DFT (PBEsol) gives Rb2CaBr4 (I4/mmm) a formation energy of -2.0 eV/atom.

DFT (PBEsol) gives KAuH3 (I4/mmm) a formation energy of -0.2 eV/atom.

SevenNet-l3i5 (machine-learned potential) predicts that magnesium tin sulfide (MgSn3S4) (R-3m, no. 166) has a formation energy of -0.6 eV/atom.

r2SCAN meta-GGA predicts that BiS2Sc5Se3Si (Cm, no. 8) has a formation energy of -1.5 eV/atom.

HSE06 hybrid DFT predicts that copper indium telluride (Pmn21, no. 31) (remark: doubtful: it includes the strain energy of another functional's geometry) has a formation energy of -0.4 eV/atom. In experiments on CuInTe2 (I-42d), the formation enthalpy is -107.1 kJ/mol.

HSE06 hybrid DFT gives magnesium mercury selenide (Mg3Hg2Se5) (I-4m2, no. 119) a formation energy of -1.0 eV/atom.

DFT (PBEsol) gives In4Bi intermetallic (Cmce, no. 64) a formation energy of 0.0 eV/atom.

DFT (PBEsol) gives Rh5Pt intermetallic (P4/mmm, no. 123) a formation energy of 0.0 eV/atom.